With r2SCAN on HSE06 geometries, we obtain for Si replacing Zr (SiZr) in monoclinic ZrO2 (charge +1, spin 1/2, about C1 symmetry, nucleus: O with 1 Si at 1.62 Å and 2 Zr at 2.17 to 2.19 Å, 2.73 Å from the atom with the most spin) (remark: in a test radical the isotropic part was over 25% off the all-electron value) an isotropic hyperfine interaction with the oxygen-17 nucleus of -6.45 MHz and an anisotropic ¹⁷O hyperfine coupling constant b (A∥ = a + 2b) of -3.49 MHz.

With HSE06, we obtain for C replacing Si (CSi) in quartz (SiO2) (No. 154) (charge -1, spin 1/2, about C1 symmetry, nucleus: O with 1 C at 1.33 Å and 1 Si at 1.60 Å, 1.33 Å from the atom with the most spin) (remark: this charge is never the stable one) an isotropic hyperfine interaction with the oxygen-17 nucleus of -86.7 MHz, an anisotropic ¹⁷O hyperfine coupling constant b (A∥ = a + 2b) of -12.6 MHz, a nuclear quadrupole coupling constant of ¹⁷O of -10.2 MHz, a quadrupole asymmetry parameter of 0.16, a Voronoi atomic spin population ρ of 0.080 electrons and a l = 0 projected spin population in the atom's PAW sphere of 0.009 electrons.